{"formula": "SiSe2", "sg": "C2", "xc": "PBEsol", "hole conductivity effective mass (directional harmonic mean) [mₑ]": 1.178}
{"formula": "Zr3Si5C8", "sg": "P-4", "case": "(100) biaxial strain, ε = +0.5%", "xc": "PBE", "hole conductivity effective mass (directional harmonic mean) [mₑ]": 0.727}
{"formula": "BaSr2MgGe2O8", "sg": "P-3m1", "case": "-4.5% biaxial strain parallel to (0001), zero out-of-plane strain", "xc": "PBE+D3(BJ)", "remark": "doubtful", "hole conductivity effective mass (directional harmonic mean) [mₑ]": 1.375}
{"formula": "RbMgF3", "sg": "Pm-3m", "xc": "LAK", "remark": "doubtful", "hole conductivity effective mass (directional harmonic mean) [mₑ]": 2.541}
{"formula": "orthorhombic LaTaO4", "case": "[100]–[010] shear strain: +3.6%", "xc": "PBE", "remark": "doubtful", "hole conductivity effective mass (directional harmonic mean) [mₑ]": 2.857}
{"formula": "LiBS2", "sg": "R3m", "xc": "PW91", "hole conductivity effective mass (directional harmonic mean) [mₑ]": 0.792}
{"formula": "InNbC2", "sg": "P63mc", "case": "+2.4% biaxial strain in the (11-20) plane, other dimensions held", "xc": "PBEsol", "remark": "doubtful", "hole conductivity effective mass (directional harmonic mean) [mₑ]": 0.761, "strain energy Es [meV atom⁻¹]": 16.08}
{"formula": "In2GeSiO7", "sg": "Cm", "xc": "optB88-vdW", "remark": "doubtful", "hole conductivity effective mass (directional harmonic mean) [mₑ]": 1.738}
{"formula": "MgPb2S2Se", "sg": "Imm2", "xc": "optB86b-vdW", "remark": "doubtful", "hole conductivity effective mass (directional harmonic mean) [mₑ]": 0.341}
{"formula": "Al4P3As", "sg": "R3m", "xc": "PBEsol", "hole conductivity effective mass (directional harmonic mean) [mₑ]": 0.334, "polycrystalline shear modulus in the Voigt-Reuss-Hill approximation [GPa]": 44.13, "Young's modulus (Voigt–Reuss–Hill average) [GPa]": 112.5, "elastic constant C11 [GPa]": 150.7, "elastic constant C12 [GPa]": 53.88}
{"formula": "SrPbHf2O6", "sg": "Pmm2", "xc": "WC", "hole conductivity effective mass (directional harmonic mean) [mₑ]": 0.733}
{"formula": "alpha-quartz SiO2", "case": "(0001) biaxial strain, ε = -0.5%", "xc": "r2SCAN", "remark": "doubtful", "hole conductivity effective mass (directional harmonic mean) [mₑ]": 3.282}